At the transition-state theory on ωB97M-V//r2SCAN+rVV10 level, H2O adsorbed on a full inhibitor layer of trimethoxy(phenyl)silane (bound by SiPh(OMe)3 + H* → SiC8H11O2* + CH4O; 2.1 per nm²) on OH-terminated amorphous SiO₂ (4.1 OH nm⁻²) (1.45 nm² cell, gas at 10 Pa) (remark: r2SCAN+rVV10 missed its lab check on layers' densities and losses; one patch of a glass that a learned potential made; the slab has a lower form) shows a log10 of the equilibrium site occupancy (fraction of sites) by the intact molecule at 250 °C, neglecting reactions of -6.1.
According to transition-state theory on rev-vdW-DF2//r2SCAN+rVV10, the reaction MoOCl4* + H2 → MoHCl4(OH)* on amorphous MoO3 with 4.1 OH per nm² (a model of molybdenum's native oxide), carrying the product of O-H* + MoCl5 → O-MoCl4* + HCl (with that O pulled off the surface) (1.46 nm² cell, gas at 10 Pa) (remark: not checked against measurements; from a constrained structure, not a true saddle; one patch of a glass that a learned potential made; the precursor's own reaction is doubtful; the product can fall back, so it assumes a further step that takes 1 s; with estimated vibrations) has a common logarithm of the net per-site reaction rate in s⁻¹ at 150 °C, competition from other reactions ignored of -22.1, a common logarithm of the net per-site reaction rate in s⁻¹ at 250 °C, competition from other reactions ignored of -19.8, a common logarithm of the net per-site reaction rate in s⁻¹ at 350 °C, competition from other reactions ignored of -18.2 and a common logarithm of the net per-site reaction rate in s⁻¹ at 450 °C, competition from other reactions ignored of -17.1.
At the transition-state theory on rev-vdW-DF2//r2SCAN+rVV10 (no better than guessing on published processes) level, the initial uptake of SiCl4 with no inhibitor on bare Si(100), with buckled dimers (p(2×2)) versus amorphous Si3N4 with 4.3 NH2 and 4.3 NH per nm² (precursor at 10 Pa) (remark: this method missed its lab check on sticking probabilities; first steps on ideal surfaces, not a film's selectivity; one patch of a glass that a learned potential made; the limits are for a further step that takes 1 s or no time; the slab has a lower form; this approach missed its lab check on selectivity; uptake on Si3N4 may be too low; uptake on bare Si may be too low) shows a decadic logarithm of the rate of uptake on adsorbate-free Si normalised to that on Si₃N₄ (lower bound, 600 °C) of -1.0 and an upper limit on the base-10 logarithm of the ratio of precursor uptake rates on bare silicon versus Si₃N₄ at 600 °C of 0.3.
According to r2SCAN+rVV10, the reaction Ru(tmm)(CO)3 → Ru(tmm)(CO)2* + CO (Ru(tmm)(CO)3 = tricarbonyl(trimethylenemethane)ruthenium) on Si0.5Ge0.5(100), with OH on each dimer's Si and H on its Ge, on alternate sides of the row (1.22 nm² cell) (remark: not checked against measurements; one random arrangement of the alloy) has a final-state energy with products adsorbed, relative to reactants at infinite separation of 0.63 eV, an overall reaction energy, separated reactants to separated products of 0.93 eV and an energy required to desorb the gaseous product of 0.30 eV.
At the optB88-vdW//r2SCAN+rVV10 level, bis(ethylcyclopentadienyl)ruthenium adsorbed on a full inhibitor layer of methanesulfonic acid (bound by MeSO3H → CH3SO3* + ½ H2; 5.6 per nm²), less one molecule per cell, on clean TiN (100) facet (1.78 nm² cell) (remark: not checked against measurements) shows an energy change on adsorption of the intact molecule (negative if bound) of -1.06 eV.
At the transition-state theory on optB88-vdW//r2SCAN+rVV10 level, MoCl5 adsorbed on a full inhibitor layer of aniline (bound by aniline + OH* → C6H6N* + H2O; 3.8 per nm²) on disordered RuO₂ adlayer on Ru(0001) with surface OH coverage of 3.8 per nm² (model of native RuOx on Ru) (1.57 nm² cell, gas at 10 Pa) (remark: not checked against measurements; its electronic state is in doubt; one patch of a glass that a learned potential made; the adsorbed precursor is ionized, so this holds only at about one per cell; with estimated vibrations) shows a log10 of the equilibrium site occupancy (fraction of sites) by the intact molecule at 400 °C, neglecting reactions of -5.5.
At the r2SCAN+rVV10 level, the reaction Ru(tmm)(CO)3 → C7H5O3Ru* + H* (by C-H scission; Ru(tmm)(CO)3 = tricarbonyl(trimethylenemethane)ruthenium) at a full inhibitor layer of (dimethylamino)trimethylsilane (bound by SiMe3(NMe2) → SiC5H14N* + ½ H2; 2.0 per nm²), less one molecule per cell, on Rh(111) (clean surface) (0.99 nm² cell) (remark: not checked against measurements; crowded by its periodic images; r2SCAN+rVV10's magnetism here may be an artefact) shows an activation energy from the adsorbed state of 0.57 eV.
At the optB88-vdW//r2SCAN+rVV10 level, the reaction Hf(NMe2)4 → C8H23HfN4* + H* (by C-H scission; Hf(NMe2)4 = tetrakis(dimethylamido)hafnium) at a full inhibitor layer of butanethiol (bound by BuSH → C4H9S* + ½ H2; 5.9 per nm²), less one molecule per cell, on Cu(100) (clean surface) (1.01 nm² cell) (remark: not checked against measurements; a higher saddle may lie on the way; the reference layer relaxed to a lower form) shows an E_TS relative to the separated reactants of 1.74 eV and an activation energy from the adsorbed state of 2.68 eV.
At the transition-state theory on rev-vdW-DF2//r2SCAN+rVV10 level, (dimethylamino)trimethylsilane adsorbed on Ta(110) (clean surface) (1.23 nm² cell) (remark: this method missed its lab check on desorption) shows an E_a(molecular desorption, 250 °C) in the Arrhenius rate law of 0.88 eV, a common logarithm of k_des in s⁻¹ for the molecularly adsorbed species leaving intact at 150 °C of 7.9, a common logarithm of k_des in s⁻¹ for the molecularly adsorbed species leaving intact at 250 °C of 9.9, a common logarithm of k_des in s⁻¹ for the molecularly adsorbed species leaving intact at 350 °C of 11.3 and a common logarithm of k_des in s⁻¹ for the molecularly adsorbed species leaving intact at 450 °C of 12.2.
According to transition-state theory on r2SCAN+rVV10, the reaction [C5H7O2]* + HfCp2Me2 → Me* + [C5H7O2]Hf(C5H5)2Me* (HfCp2Me2 = bis(cyclopentadienyl)dimethylhafnium) at a full inhibitor layer of acetylacetone (enol) (bound by Hacac → C5H7O2* + ½ H2; 2.5 per nm²) on Ru(0001) (clean surface) (1.57 nm² cell, gas at 10 Pa) (remark: not checked against measurements; other bonds change too; with estimated vibrations) has a common logarithm of the net per-site reaction rate in s⁻¹ at 150 °C, competition from other reactions ignored of -1.8, a common logarithm of the net per-site reaction rate in s⁻¹ at 250 °C, competition from other reactions ignored of -2.1 and a common logarithm of the net per-site reaction rate in s⁻¹ at 350 °C, competition from other reactions ignored of -2.4.
According to transition-state theory on ωB97M-V//r2SCAN+rVV10, the reaction O-H* + HfCl4 → O-HfCl3* + HCl at a full inhibitor layer of butanethiol (bound by BuSH + OH* → C4H9S* + H2O; 5.8 per nm²) on hydroxylated hexagonal La2O3(0001), with 10.0 OH per nm² (1.20 nm² cell, gas at 10 Pa) (remark: not checked against measurements; a higher saddle may lie on the way; from a constrained structure, not a true saddle; other bonds change too; the slab has a lower form; the surface has many forms, and lower ones may exist; with estimated vibrations) has an activation energy for reaction out of the adsorbed state from the Arrhenius equation at 250 °C of 1.86 eV, a log10 of the forward rate constant from the adsorbed state (s⁻¹) at 250 °C of -5.7 and a log10 of the reactive sticking coefficient at 250 °C of -19.5.
At the optB88-vdW//r2SCAN+rVV10 level, the reaction HfCl4 → HfCl3* + Cl* at a full inhibitor layer of acetone (bound by acetone → C3H5O* + ½ H2; 4.7 per nm²) on W(110) (clean surface) (1.48 nm² cell) (remark: not checked against measurements) shows a final-state energy with products adsorbed, relative to reactants at infinite separation of -0.27 eV.
According to transition-state theory on rev-vdW-DF2//r2SCAN+rVV10 (no better than guessing on published processes), the initial uptake of tetrakis(dimethylamido)molybdenum with no inhibitor on disordered-RuO₂-terminated Ru(0001), 3.8 OH per nm² (a model of ruthenium's native oxide), versus amorphous SiO₂, 4.1 OH per nm² (precursor at 10 Pa) (remark: this method missed its lab check on sticking probabilities; first steps on ideal surfaces, not a film's selectivity; one patch of a glass that a learned potential made; the slab has a lower form; this approach missed its lab check on selectivity; uptake on SiO2 may be too high; uptake on oxidised Ru may be too high) has a log10(rate on oxidised Ru / rate on SiO₂) at 150 °C of 0.0, a log10(rate on oxidised Ru / rate on SiO₂) at 250 °C of 0.0 and a log10(rate on oxidised Ru / rate on SiO₂) at 350 °C of 0.0.
At the transition-state theory on r2SCAN+rVV10 level, H2 adsorbed on amorphous Ta2O5 with 4.7 OH per nm², carrying the product of O-H* + Ru(EtCp)(NC4H4) → O-Ru(EtCp)* + pyrrole (1.27 nm² cell) (remark: not checked against measurements; one patch of a glass that a learned potential made; the slab has a lower form) shows an E_a(molecular desorption, 250 °C) in the Arrhenius rate law of 0.30 eV, a log₁₀ of the Arrhenius prefactor for desorption of the intact molecule, in s⁻¹, at 250 °C of 15.4, a common logarithm of k_des in s⁻¹ for the molecularly adsorbed species leaving intact at 150 °C of 11.7, a common logarithm of k_des in s⁻¹ for the molecularly adsorbed species leaving intact at 250 °C of 12.4 and a common logarithm of k_des in s⁻¹ for the molecularly adsorbed species leaving intact at 350 °C of 12.9.
According to rev-vdW-DF2//r2SCAN+rVV10, the reaction O-[C6H11]* + MoCl5 → O-MoCl4* + [C6H11]Cl at a full inhibitor layer of 3-hexyne (bound by hexyne + H* → C6H11*; 2.7 per nm²), less one molecule per cell, on amorphous WO3 with 4.1 OH per nm² (a model of tungsten's native oxide) (1.46 nm² cell) (remark: not checked against measurements; may be too low, as electrons probably enter the slab's coarsely sampled conduction band; one patch of a glass that a learned potential made; other bonds change too) has a final-state energy with products adsorbed, relative to reactants at infinite separation of -0.44 eV and an overall reaction energy, separated reactants to separated products of -0.16 eV.
According to transition-state theory on rev-vdW-DF2//r2SCAN+rVV10, MoCl5 adsorbed on a full inhibitor layer of aniline (bound by aniline + OH* → C6H6N* + H2O; 4.6 per nm²) on HfO₂(1̄11) (monoclinic, hydroxylated, terminal OH 2.3/nm², bridging OH 2.3/nm²) (1.31 nm² cell) (remark: not checked against measurements; with estimated vibrations) has a common logarithm of k_des in s⁻¹ for the molecularly adsorbed species leaving intact at 250 °C of 12.6.
According to r2SCAN+rVV10, the reaction [C4H9S]* + Ta(NtBu)(NMe2)3 → NMe2* + [C4H9S]Ta(NtBu)(NMe2)2 (Ta(NtBu)(NMe2)3 = (tert-butylimido)tris(dimethylamido)tantalum) at a full inhibitor layer of butanethiol (bound by BuSH → C4H9S* + ½ H2; 5.9 per nm²) on Mo(110) (clean surface) (1.54 nm² cell) (remark: not checked against measurements; a surface atom is drawn up, over an unknown barrier; an inhibitor lifts off the surface, over an unknown barrier; from a constrained structure, not a true saddle) has an E_TS relative to the separated reactants of 8.14 eV and an activation energy from the adsorbed state of 8.80 eV.
According to optB88-vdW//r2SCAN+rVV10, bis(ethylcyclopentadienyl)ruthenium adsorbed on a full inhibitor layer of butylphosphonic acid (bound by BuPO3H2 → PC4H10O3* + ½ H2; 5.4 per nm²), less one molecule per cell, on Co(0001) (clean surface) (1.47 nm² cell) (remark: not checked against measurements) has an energy change on adsorption of the intact molecule (negative if bound) of -0.97 eV.
At the r2SCAN+rVV10 level, the reaction Si-H* + RuCp2 → Si-Ru(C5H5)* + CpH (RuCp2 = bis(cyclopentadienyl)ruthenium) on Si(100)-(2×1), with one NH2 and one H on each dimer, and every NH2 on the same side of the row (1.18 nm² cell) shows a r(Ru–Si) for the bond formed, product structure of 2.42 Å.
At the r2SCAN+rVV10 level, the reaction O-H* + Mo(PhEt)2 → O-Mo(PhEt)(PhEt·H)* (Mo(PhEt)2 = bis(ethylbenzene)molybdenum) on OH-terminated 4H-SiC(0001) (one OH per surface Si atom) (0.98 nm² cell) (remark: this method missed its lab check on barriers; a lower path may exist; crowded by its periodic images; on the hexagonally stacked one of this polytype's two terraces) shows an E_TS relative to the separated reactants of 1.50 eV.
At the HSE06-D3(BJ)//r2SCAN+rVV10 level, HfCl4 adsorbed on a full inhibitor layer of acetic acid (bound by AcOH + OH* → C2H3O2* + H2O; 4.5 per nm²), less one molecule per cell, on hydroxylated monoclinic ZrO2(-111), with 4.5 bridging OH per nm² (1.33 nm² cell) (remark: not checked against measurements) shows an energy change on adsorption of the intact molecule (negative if bound) of -2.52 eV.
According to transition-state theory on r2SCAN+rVV10, tetrakis(dimethylamido)hafnium adsorbed on a full inhibitor layer of (dimethylamino)trimethylsilane (bound by SiMe3(NMe2) → SiC5H14N* + H*; 2.7 per nm²) on bare CoSi₂(111) slab with a Si-Co-Si top trilayer (1.10 nm² cell) (remark: not checked against measurements; with estimated vibrations) has an E_a(molecular desorption, 250 °C) in the Arrhenius rate law of 0.64 eV, a log₁₀ of the Arrhenius prefactor for desorption of the intact molecule, in s⁻¹, at 250 °C of 19.1, a common logarithm of k_des in s⁻¹ for the molecularly adsorbed species leaving intact at 150 °C of 11.5 and a common logarithm of k_des in s⁻¹ for the molecularly adsorbed species leaving intact at 250 °C of 13.0.
According to transition-state theory on r2SCAN+rVV10, the reaction [C6H6N]H* + Ru(EtCp)2 → [C6H6N]Ru(EtCp)* + EtCpH (Ru(EtCp)2 = bis(ethylcyclopentadienyl)ruthenium) at a full inhibitor layer of aniline (bound by aniline → aniline*; 0.9 per nm²) on fluorine-functionalized amorphous Al₂O₃ at a coverage of 7.2 F/nm² (1.11 nm² cell, gas at 10 Pa) (remark: not checked against measurements; an unconfirmed saddle; one patch of a glass that a learned potential made; the slab has a lower form; with estimated vibrations) has an activation energy for reaction out of the adsorbed state from the Arrhenius equation at 250 °C of 2.02 eV, a log10 of the frequency factor for reaction of the adsorbed molecule in s⁻¹ at 250 °C of 13.5, a log10 of the forward rate constant from the adsorbed state (s⁻¹) at 250 °C of -5.9, a log10 of the back-reaction rate constant in s⁻¹ at 250 °C of 7.7 and a log10 of the reactive sticking coefficient at 250 °C of -16.8.
According to optB88-vdW//r2SCAN+rVV10, the reaction Si(nPr)(OMe)3 → Si(nPr)(OMe)2* + OMe* (Si(nPr)(OMe)3 = trimethoxy(propyl)silane) on wurtzite CoO(0001) with 5.7 bridging OH per nm² (a model of cobalt's native oxide) (1.40 nm² cell) (remark: r2SCAN+rVV10 missed its lab check on barriers; a higher saddle may lie on the way; a lower path may exist; this method nearly closes the oxide's gap) has an E_TS relative to the separated reactants of -0.74 eV.